{"formula": "C₂H₆ on Ru(0001) with every fcc hollow filled by H", "case": "adsorbed without dissociation, 0.99/nm²", "xc": "r²SCAN+rVV10", "d_min(H_ads···Ru_surf), nonbonded [Å]": 3.09, "largest C-H bond length change upon adsorption [Å]": 0.002, "largest adsorption-induced change in C-C bond length [Å]": -0.001}